Relaxed structures from a DFT study of an ordered monolayer of the alkyne C14H26 (Si-H* + R-C≡CH → Si-CH=CHR*, R = dodecyl) on Si(110), with one H on each top Si atom

They can include metastable forms, forms that only their symmetry keeps from distorting, and reference structures, such as a clean host or a free molecule. Many lattices were held, and may come from another functional. Learned potentials proposed many of the starting structures, and made any amorphous part.

A slab (28 C, 60 H and 20 Si atoms), relaxed in rev-vdW-DF2 with the first 8 atoms held:
108
Lattice="7.6873 0 0 0 5.4358 0 0 0 48" pbc="T T F"
H 0 0.874 1
H 3.844 0.874 1
H 1.922 3.203 1
H 5.766 3.203 1
Si 0 0 2.214
Si 3.844 0 2.214
Si 1.922 4.077 2.214
Si 5.766 4.077 2.214
Si 0.003 1.355 4.148
Si 3.842 1.355 4.14
Si 1.921 2.721 4.143
Si 5.768 2.72 4.135
Si 0.013 0.009 6.091
Si 1.916 4.063 6.083
Si 5.775 4.087 6.052
Si 3.834 5.43 6.065
Si 5.773 2.699 7.943
Si 0.005 1.342 8.048
Si 3.842 1.374 7.972
Si 1.917 2.735 8.039
Si 3.889 0.013 9.876
Si 5.752 4.03 9.854
Si 1.955 4.128 9.957
Si 7.653 5.406 9.988
H 3.958 0.855 11.127
H 5.66 3.127 11.059
H 2.193 2.063 11.515
C 7.382 0.891 11.612
C 2.102 3.157 11.558
H 7.62 1.959 11.696
H 6.538 4.652 12.592
C 6.796 0.286 12.661
C 2.113 3.728 12.776
H 2.033 4.822 12.871
H 5.224 1.083 13.803
H 2.25 1.88 13.834
C 6.319 0.941 13.924
H 6.752 1.955 14.025
C 2.223 2.963 14.058
H 4.359 3.239 14.276
H 1.314 3.135 14.671
C 3.45 3.345 14.898
H 6.426 4.472 14.944
H 1.043 0.111 15.167
C 6.552 0.107 15.195
H 3.393 4.415 15.179
H 3.6 1.412 15.842
C 0.219 0.31 15.878
H 5.761 0.333 15.931
C 3.567 2.477 16.15
H 0.32 1.374 16.171
H 5.706 2.681 16.418
H 2.646 2.582 16.754
H 0.368 3.798 16.81
C 4.784 2.781 17.022
C 0.364 4.862 17.119
H 4.752 3.839 17.349
H 2.516 5.037 17.355
H 7.15 4.982 17.751
H 4.877 0.814 17.918
C 1.602 5.146 17.97
C 4.879 1.872 18.247
H 1.585 0.768 18.3
H 7.027 2.023 18.479
H 3.97 1.991 18.866
H 1.725 3.178 18.863
C 6.118 2.126 19.105
C 1.697 4.235 19.196
H 6.113 3.177 19.457
H 3.835 4.436 19.485
H 0.772 4.334 19.796
H 6.242 0.14 19.949
C 2.908 4.515 20.086
C 6.219 1.188 20.307
H 2.868 0.128 20.44
H 0.674 1.368 20.58
H 5.3 1.276 20.918
H 3.047 2.529 20.939
C 7.44 1.447 21.19
C 3.006 3.579 21.292
H 7.41 2.493 21.556
H 5.14 3.8 21.573
H 2.08 3.656 21.894
H 7.596 4.889 22.008
C 4.217 3.863 22.181
C 7.532 0.494 22.382
H 4.166 4.91 22.54
H 1.969 0.754 22.715
H 6.593 0.546 22.965
H 4.4 1.877 23.027
C 1.031 0.773 23.304
C 4.341 2.925 23.383
H 6.472 3.167 23.634
H 0.948 1.803 23.705
H 3.422 2.983 23.997
H 1.229 4.197 24.066
C 5.559 3.234 24.254
C 1.147 5.224 24.469
H 5.501 4.285 24.592
H 3.285 0.057 24.812
H 0.213 5.244 25.06
H 5.775 1.261 25.161
C 2.339 0.081 25.378
C 5.693 2.317 25.468
H 2.255 1.083 25.831
H 4.816 2.401 26.13
H 6.589 2.561 26.061
H 2.419 4.785 26.198

A slab (28 C, 60 H and 20 Si atoms), relaxed in rev-vdW-DF2 with the first 8 atoms held:
108
Lattice="-3.8437 5.4358 0 -3.8437 -5.4358 0 0 0 48" pbc="T T F"
H -3.844 -4.562 1
H -5.766 -2.233 1
H -1.922 -2.233 1
H -3.844 0.874 1
Si -5.766 -1.359 2.214
Si -1.922 -1.359 2.214
Si -3.844 0 2.214
Si 0 0 2.214
Si -3.846 -4.079 4.14
Si -1.924 -2.716 4.139
Si -3.846 1.357 4.14
Si -1.924 2.719 4.139
Si -5.767 -1.36 6.066
Si -1.923 -1.36 6.066
Si -3.845 0.001 6.067
Si -0.001 0.001 6.067
Si -3.845 -4.079 7.997
Si -1.924 -2.719 7.992
Si -3.845 1.357 7.997
Si -1.924 2.716 7.992
Si -5.769 -1.316 9.882
Si -1.925 -1.316 9.882
Si -3.856 0.015 9.933
Si -0.013 0.016 9.934
H -5.742 -2.133 11.142
H -1.899 -2.132 11.142
H -3.343 -3.369 11.331
H -3.342 2.066 11.33
C -3.923 -4.296 11.429
C -3.924 1.139 11.428
C -4.656 1.021 12.551
C -0.811 1.022 12.553
H -5.273 0.129 12.736
H -1.429 0.13 12.737
H -4.136 -2.454 13.189
H -4.136 2.981 13.186
C -4.742 -3.304 13.559
C -4.742 2.132 13.556
H -5.787 2.503 13.584
H -1.943 2.502 13.586
H -3.337 -4.151 14.99
C -4.309 -3.625 14.998
H -3.338 1.286 14.988
C -4.31 1.811 14.996
H -3.479 -1.66 15.279
H -3.485 3.778 15.275
H -5.028 1.117 15.474
H -1.184 1.118 15.476
C -4.191 -2.329 15.804
H -5.16 -1.795 15.777
H -1.321 -1.797 15.775
C -4.194 3.108 15.801
H -2.804 -3.07 17.294
C -3.741 -2.483 17.255
H -2.78 -0.551 17.336
H -6.625 -0.547 17.332
H -2.802 2.37 17.289
C -3.74 2.956 17.251
H -4.487 -3.069 17.826
H -4.484 2.368 17.824
C -3.525 -1.124 17.924
H -4.46 -0.535 17.864
H -0.618 -0.532 17.86
C -3.526 4.315 17.92
H -5.993 -1.809 19.442
H -2.149 -1.81 19.449
C -3.066 -1.195 19.38
H -5.884 0.71 19.377
H -2.039 0.708 19.376
C -3.067 4.242 19.375
H -3.719 -4.633 19.905
H -3.718 0.802 19.904
H -3.827 -1.726 19.985
C -6.648 0.185 19.984
C -2.803 0.185 19.985
H -3.828 3.71 19.979
H -5.128 -3.408 21.413
C -6.191 0.137 21.442
C -2.347 0.145 21.443
H -5.127 2.02 21.422
H -5.286 -0.494 21.523
H -1.441 -0.485 21.528
H -2.964 -3.283 21.937
H -2.965 2.163 21.924
C -5.906 1.519 22.031
C -2.063 1.53 22.025
H -6.963 -0.37 22.052
H -3.118 -0.36 22.057
H -4.376 -2.061 23.413
H -4.366 3.348 23.437
C -5.46 1.488 23.493
C -1.619 1.512 23.488
H -4.564 0.845 23.592
H -0.723 0.87 23.592
H -6.049 -1.889 23.933
C -5.157 -2.531 24.041
H -2.198 -1.913 23.95
H -6.242 1.003 24.108
H -2.401 1.031 24.106
C -5.152 2.877 24.057
C -4.705 -2.542 25.5
C -4.707 2.852 25.518
H -3.832 -3.2 25.637
H -3.837 2.19 25.655
H -4.424 -1.534 25.846
H -4.425 3.856 25.875
H -5.503 -2.913 26.162
H -5.51 2.479 26.174

A slab (28 C, 60 H and 20 Si atoms), relaxed in rev-vdW-DF2 with the first 8 atoms held:
108
Lattice="7.6873 0 0 0 5.4358 0 0 0 48" pbc="T T F"
H 0 0.874 1
H 3.844 0.874 1
H 1.922 3.203 1
H 5.766 3.203 1
Si 0 0 2.214
Si 3.844 0 2.214
Si 1.922 4.077 2.214
Si 5.766 4.077 2.214
Si 0.003 1.356 4.144
Si 3.842 1.357 4.134
Si 5.769 2.722 4.139
Si 1.919 2.722 4.151
Si 3.834 5.424 6.048
Si 0.012 0.014 6.084
Si 1.911 4.065 6.097
Si 5.778 4.085 6.061
Si 3.835 1.378 7.936
Si 0.014 1.341 8.043
Si 5.772 2.695 7.959
Si 1.921 2.742 8.066
Si 3.871 0.05 9.845
Si 5.727 4.053 9.858
Si 1.968 4.113 10.021
Si 7.653 5.382 9.963
H 3.98 0.97 11.035
H 5.661 3.197 11.097
C 7.436 0.909 11.563
H 7.516 2.004 11.56
C 2.3 3.183 11.636
H 1.983 2.139 11.76
H 3.404 4.778 12.472
C 3.068 3.735 12.594
C 7.171 0.312 12.739
H 7.076 4.651 12.788
H 4.705 2.779 13.5
C 3.67 3.06 13.793
H 7.115 2.127 13.859
C 7.065 1.037 14.044
H 3.15 2.112 14.02
H 1.467 0.688 14.469
H 6.087 0.834 14.526
H 3.946 5.006 14.695
C 0.504 0.638 15.01
C 3.757 3.968 15.033
H 0.379 5.014 15.31
H 5.83 3.565 15.475
H 2.78 3.993 15.55
H 0.645 2.589 15.911
C 4.864 3.578 16.016
C 0.564 1.534 16.244
H 4.705 2.543 16.378
H 2.678 1.25 16.589
H 5.054 0.134 16.833
H 7.3 1.465 16.806
C 1.736 1.218 17.17
C 4.971 4.53 17.21
H 1.645 0.178 17.543
H 7.096 4.279 17.543
H 4.033 4.497 17.796
H 1.913 3.217 17.965
C 6.158 4.243 18.132
C 1.837 2.181 18.351
H 6.084 3.207 18.519
H 3.961 1.935 18.681
H 6.335 0.817 18.916
H 0.899 2.146 18.938
C 3.024 1.901 19.269
C 6.263 5.218 19.307
H 0.701 4.973 19.644
H 2.951 0.866 19.66
H 5.326 5.184 19.896
H 3.191 3.912 20.044
C 7.451 4.945 20.231
C 3.12 2.878 20.439
H 7.375 3.912 20.628
H 5.245 2.643 20.784
H 7.64 1.522 21.009
H 2.18 2.844 21.023
C 7.557 0.489 21.402
C 4.304 2.612 21.367
H 1.99 0.225 21.735
H 4.231 1.58 21.765
H 6.618 0.465 21.988
H 4.488 4.627 22.127
C 1.054 0.201 22.325
C 4.392 3.599 22.53
H 0.968 4.601 22.71
H 6.502 3.304 22.914
H 1.262 2.203 23.127
H 3.439 3.586 23.093
C 1.177 1.165 23.506
C 5.552 3.32 23.484
H 3.299 0.892 23.796
H 5.438 2.303 23.91
H 0.248 1.139 24.107
H 5.775 5.347 24.198
C 2.376 0.855 24.403
C 5.666 4.332 24.625
H 2.294 5.249 24.765
H 0.105 4.035 25.017
H 4.721 4.344 25.199
H 2.614 2.846 25.265
C 2.509 1.799 25.597
C 6.835 4.039 25.564
H 6.722 3.05 26.038
H 3.391 1.554 26.209
H 1.621 1.747 26.248
H 6.911 4.789 26.368

A slab (28 C, 64 H and 30 Si atoms), relaxed in rev-vdW-DF2 with the first 12 atoms held:
122
Lattice="11.531 0 0 0 5.4358 0 0 0 48" pbc="T T F"
H 0 0.874 1
H 3.844 0.874 1
H 7.687 0.874 1
H 1.922 3.203 1
H 5.766 3.203 1
H 9.609 3.203 1
Si 0 0 2.214
Si 3.844 0 2.214
Si 7.687 0 2.214
Si 1.922 4.077 2.214
Si 5.766 4.077 2.214
Si 9.609 4.077 2.214
Si 0.002 1.355 4.142
Si 3.84 1.358 4.14
Si 7.692 1.361 4.132
Si 1.92 2.724 4.146
Si 5.764 2.717 4.135
Si 9.616 2.723 4.146
Si 7.692 5.43 6.046
Si 0.004 0.011 6.079
Si 3.84 0.001 6.066
Si 1.92 4.074 6.082
Si 5.764 4.079 6.055
Si 9.617 4.075 6.082
Si 0.005 1.372 8.01
Si 3.847 1.357 7.993
Si 7.687 1.353 7.96
Si 1.933 2.734 8.028
Si 5.768 2.712 7.97
Si 9.602 2.721 8.019
Si 3.876 0.002 9.918
Si 5.773 4.057 9.894
Si 7.672 5.432 9.873
Si 11.526 5.387 9.889
Si 1.953 4.095 9.968
Si 9.581 4.076 9.957
H 3.948 0.874 11.145
H 7.63 0.909 11.065
H 5.786 3.167 11.113
H 11.496 0.766 11.155
C 1.941 3.058 11.525
H 1.159 2.292 11.593
C 9.568 3.093 11.553
H 10.319 2.298 11.664
C 2.817 3.156 12.541
H 3.621 3.906 12.497
H 7.93 4.042 12.513
C 8.714 3.271 12.577
H 1.685 0.601 13.009
H 7.285 0.977 13.079
H 3.805 1.73 13.766
H 0.724 1.83 13.846
H 9.584 1.761 13.814
C 2.837 2.278 13.759
C 8.707 2.436 13.823
C 1.687 1.282 13.881
C 7.429 1.595 13.984
H 6.546 2.262 14.042
H 0.551 4.232 14.447
H 6.196 4.561 14.457
H 2.877 2.921 14.662
H 8.814 3.088 14.712
H 8.412 0.08 15.164
C 1.751 0.454 15.163
C 7.488 0.692 15.214
H 2.702 5.32 15.183
H 11.158 0.054 15.278
C 0.578 4.92 15.315
H 5.353 0.358 15.403
C 6.285 5.196 15.362
H 10.969 2.45 15.93
H 5.125 2.694 15.904
H 1.782 1.128 16.041
H 7.586 1.311 16.126
H 7.318 3.729 16.571
C 0.635 4.117 16.615
C 6.377 4.314 16.608
H 1.588 3.552 16.655
C 10.999 3.146 16.79
C 5.197 3.36 16.785
H 10.045 3.71 16.759
H 4.254 3.943 16.803
H 9.863 0.68 17.401
H 4.059 0.875 17.362
H 0.664 4.814 17.475
H 6.462 4.96 17.503
H 6.236 1.94 18.046
H 0.488 1.777 18.117
C 11.067 2.343 18.088
C 5.289 2.515 18.056
C 4.115 1.553 18.236
H 8.946 1.938 18.239
H 3.168 2.128 18.231
C 9.899 1.372 18.265
H 2.976 4.513 18.817
H 11.101 3.037 18.949
H 5.353 3.184 18.936
H 8.756 4.342 18.866
H 5.145 0.15 19.521
C 4.196 0.722 19.517
C 9.968 0.561 19.559
H 10.917 5.427 19.581
H 7.845 0.169 19.703
H 2.074 0.33 19.678
C 8.794 5.033 19.731
C 3.023 5.194 19.69
H 7.608 2.563 20.337
H 1.847 2.716 20.281
H 10.008 1.251 20.424
H 4.247 1.399 20.392
H 4.042 3.794 20.982
C 8.852 4.22 21.025
C 3.095 4.366 20.974
C 1.914 3.409 21.135
H 9.797 3.646 21.05
C 7.667 3.267 21.184
H 6.715 3.823 21.216
H 0.962 3.964 21.185
H 3.144 5.048 21.843
H 8.892 4.912 21.887
H 7.74 2.673 22.109
H 1.999 2.805 22.052

A slab (28 C, 64 H and 30 Si atoms), relaxed in rev-vdW-DF2 with the first 12 atoms held:
122
Lattice="-7.6873 5.4358 0 -3.8437 -5.4358 0 0 0 48" pbc="T T F"
H -3.844 -4.562 1
H -5.766 -2.233 1
H -1.922 -2.233 1
H -7.687 0.874 1
H -3.844 0.874 1
H -5.766 3.203 1
Si -5.766 -1.359 2.214
Si -1.922 -1.359 2.214
Si -7.687 0 2.214
Si -3.844 0 2.214
Si 0 0 2.214
Si -5.766 4.077 2.214
Si -3.841 -4.077 4.137
Si -5.762 -2.712 4.145
Si -7.685 1.354 4.139
Si -3.838 1.358 4.138
Si -9.605 2.72 4.144
Si -5.763 2.716 4.135
Si -5.757 -1.358 6.079
Si -1.916 -1.362 6.077
Si -11.527 0.002 6.062
Si -7.687 -0.004 6.065
Si -3.834 0.002 6.064
Si -5.765 4.07 6.061
Si -3.834 -4.07 7.985
Si -5.753 -2.705 8.019
Si -1.916 -2.706 8.021
Si -7.692 1.349 7.992
Si -3.822 1.358 7.987
Si -5.758 2.695 7.976
Si -7.691 -0.028 9.903
Si -3.843 0.003 9.906
Si -5.762 4.046 9.893
Si -7.676 5.397 9.869
Si -1.917 -1.354 9.966
Si -5.759 -1.345 9.956
H -3.799 -4.637 11.117
H -7.715 0.848 11.124
H -3.87 0.871 11.136
H -5.779 3.153 11.109
C -1.823 -2.395 11.524
C -5.645 -2.317 11.549
H -2.476 -3.277 11.583
H -4.697 -2.846 11.707
H -7.55 -1.901 12.373
C -6.586 -2.415 12.504
H -7.976 4.094 12.545
C -8.67 3.239 12.556
H -4.788 -4.451 13.143
H -6.774 1.296 13.06
H -9.26 1.48 13.614
H -3.385 1.381 13.683
C -8.562 2.328 13.743
C -6.473 -3.243 13.753
C -5.097 -3.851 14.019
C -7.138 1.794 13.978
H -4.348 -3.039 14.114
H -6.451 2.643 14.163
H -5.31 -0.277 14.536
H -6.795 -2.635 14.622
H -10.959 -0.379 14.648
H -8.887 2.867 14.658
H -7.768 -0.033 14.947
H -1.91 -0.155 15.121
C -7.079 0.812 15.15
C -1.209 0.691 15.258
C -5.679 0.265 15.431
C -11.337 0.152 15.545
H -4.981 1.11 15.587
H -10.646 1.003 15.702
H -5.418 -4.184 16.141
H -3.855 -1.756 16.054
H -7.47 1.307 16.062
H -5.642 3.589 16.131
H -6.329 -1.504 16.505
C -5.626 -0.66 16.65
H -8.118 3.802 16.599
C -7.425 4.653 16.752
C -4.229 -1.211 16.944
C -6.02 4.114 17.031
H -3.529 -0.367 17.097
H -9.172 -0.474 17.198
H -5.996 -0.111 17.539
H -2.396 -3.218 17.582
H -4.19 2.073 17.642
H -7.796 5.186 17.649
H -4.872 -2.985 18.008
H -6.659 2.32 18.061
C -4.179 -2.135 18.162
C -5.965 3.167 18.23
C -2.78 -2.673 18.468
C -4.567 2.623 18.527
H -2.086 -1.823 18.622
H -7.712 -1.967 18.677
H -4.563 -1.591 19.048
H -8.648 0.745 19.092
H -6.348 3.694 19.126
H -2.735 0.63 19.174
H -3.436 -4.438 19.533
H -5.225 0.86 19.593
C -2.733 -3.597 19.686
C -4.526 1.704 19.749
C -9.026 1.284 19.984
C -3.134 1.156 20.065
H -8.323 2.122 20.151
H -6.284 -3.438 20.255
H -3.105 -3.05 20.574
H -7.198 -0.758 20.602
H -4.909 2.255 20.631
H -1.301 -0.873 20.696
H -9.693 -0.49 21.027
H -3.81 -0.635 21.068
C -8.987 0.346 21.192
C -3.114 0.203 21.262
C -7.59 -0.208 21.474
C -1.72 -0.344 21.569
H -6.88 0.605 21.697
H -1.023 0.47 21.827
H -9.36 0.886 22.082
H -3.512 0.728 22.15
H -7.591 -0.899 22.333
H -1.737 -1.053 22.412

A slab (28 C, 64 H and 30 Si atoms), relaxed in rev-vdW-DF2 with the first 12 atoms held:
122
Lattice="11.531 0 0 0 5.4358 0 0 0 48" pbc="T T F"
H 0 0.874 1
H 3.844 0.874 1
H 7.687 0.874 1
H 1.922 3.203 1
H 5.766 3.203 1
H 9.609 3.203 1
Si 0 0 2.214
Si 3.844 0 2.214
Si 7.687 0 2.214
Si 1.922 4.077 2.214
Si 5.766 4.077 2.214
Si 9.609 4.077 2.214
Si -0.001 1.36 4.135
Si 3.85 1.354 4.146
Si 7.686 1.354 4.146
Si 1.926 2.717 4.134
Si 5.768 2.723 4.142
Si 9.606 2.72 4.139
Si 1.926 4.083 6.049
Si 3.852 0.002 6.081
Si 7.687 0.004 6.083
Si 5.771 4.067 6.079
Si 9.606 4.076 6.066
Si 11.529 5.434 6.054
Si 7.701 1.345 8.028
Si 0.004 1.367 7.968
Si 3.838 1.356 8.018
Si 1.923 2.722 7.962
Si 5.772 2.705 8.009
Si 9.614 2.722 7.994
Si 0.015 0.023 9.891
Si 1.908 4.076 9.876
Si 5.762 4.125 9.889
Si 9.647 4.083 9.917
Si 3.816 5.434 9.955
Si 7.72 5.42 9.969
H 0.034 0.917 11.107
H 1.864 3.173 11.077
H 9.726 3.213 11.144
H 5.729 3.309 11.153
C 7.717 1.035 11.515
C 3.793 0.98 11.55
H 4.507 1.811 11.647
H 6.916 1.779 11.598
H 9.455 0.252 12.437
C 8.634 0.983 12.497
H 2.223 5.388 12.544
C 2.97 0.76 12.591
H 7.484 3.535 12.941
H 1.409 2.942 13.119
H 9.646 2.451 13.646
C 8.685 1.892 13.69
C 2.953 1.595 13.836
H 3.791 2.316 13.799
C 7.529 2.879 13.831
H 6.571 2.322 13.852
C 1.636 2.365 14.035
H 0.8 1.651 14.164
H 6.369 5.354 14.388
H 0.272 4.769 14.516
H 8.766 1.275 14.608
H 3.121 0.953 14.724
H 8.579 4.331 15.041
C 7.64 3.744 15.085
H 2.591 3.976 15.104
C 1.711 3.313 15.231
H 5.518 4.106 15.306
C 6.457 4.694 15.274
C 0.465 4.174 15.433
H 11.11 3.524 15.565
H 5.276 1.705 15.881
H 10.74 1.198 15.977
H 7.73 3.093 15.977
H 1.905 2.73 16.152
C 6.568 0.103 16.544
H 1.497 0.304 16.512
H 7.503 0.696 16.509
C 0.595 5.107 16.638
H 4.45 0.448 16.812
C 5.384 1.043 16.762
C 10.912 0.569 16.873
H 10.006 5.379 16.984
H 4.174 3.473 17.359
H 6.67 4.869 17.421
H 9.717 3.037 17.468
H 0.78 4.5 17.545
C 5.503 1.9 18.023
H 0.451 2.076 17.999
H 6.426 2.51 17.965
C 11.064 1.464 18.103
C 4.302 2.819 18.244
H 3.38 2.207 18.303
H 8.948 1.775 18.437
C 9.869 2.385 18.35
H 3.055 5.232 18.827
H 5.629 1.241 18.905
H 11.225 0.829 18.995
H 8.697 4.844 18.969
H 5.326 4.31 19.431
C 4.413 3.686 19.499
H 10.948 3.852 19.519
C 10.021 3.251 19.602
C 3.198 4.588 19.717
H 2.286 3.963 19.787
C 8.834 4.183 19.847
H 7.906 3.583 19.921
H 1.901 1.565 20.294
H 4.553 3.037 20.385
H 7.637 1.204 20.475
H 10.161 2.597 20.484
H 4.206 0.664 20.887
C 3.301 0.032 20.963
H 9.907 0.203 21.03
C 8.979 5.039 21.105
C 2.071 0.915 21.168
H 1.163 0.303 21.304
C 7.785 0.529 21.335
H 6.855 5.385 21.464
H 3.452 4.825 21.851
H 9.114 4.377 21.981
H 2.173 1.563 22.054
H 7.918 1.155 22.232
